rigid-ion Morse (force field) run on SnGeO4 (space group P21212) finished: average volume per atom = 11 Å^3/atom
GGA-PBEsol run on TaNb5As2P4 (space group Imm2), +1% uniaxial strain along [001], other dimensions held finished: calculated bandgap = 0.0 eV